Calculations on a Br atom (bonded to Hf; accepting 2 H bonds from N; one of 4 alike) of intact adsorbed HfBr4 on β-Si3N4(0001) slab terminated by 6.0 NH2 and 6.0 NH per square nanometer of surface (adsorbed at a surface density of 0.67 × 10¹⁴ per cm²) with HSE06 ΔSCF on r²SCAN+rVV10 geometries (remark: not checked against measurements) yield a Br 3d5/2 XPS chemical shift referenced to the Br atom bonded to Hf in the free HfBr4 molecule of -3.12 eV.
With r²SCAN ΔSCF on r²SCAN+rVV10 geometries, we obtain for a Br atom (bonded to Hf, and to Hf of the surface) of intact adsorbed HfBr4 on amorphous HfO2 with 6.7 OH per nm² (coverage 0.84 per nm²) (remark: not checked against measurements; one small patch, and a learned potential made the glass) a Br 3d5/2 XPS chemical shift referenced to the Br atom bonded to Hf in the free HfBr4 molecule of -2.87 eV, a ΔBE_initial(Br 3d5/2) vs. Br bonded to Hf in HfBr4(g) of -1.76 eV and a core-hole screening part of the Br 3d5/2 CLS relative to Br bonded to Hf in an isolated HfBr4 molecule of -1.11 eV.
With HSE06 ΔSCF on r²SCAN+rVV10 geometries, we obtain for a Br atom (bonded to 3 F, and to O of the surface) of intact adsorbed BrF3 on hydroxylated α-Al2O3(0001) (15.3 bridging OH/nm²) (adsorbed at a surface density of 0.73 × 10¹⁴ per cm²) (remark: not checked against measurements; less sure, as electrons probably drifted into a level that the hole pulls down) a Br 3d5/2 binding energy shift relative to Br bonded to 3 F in gas-phase BrF3 of -3.70 eV.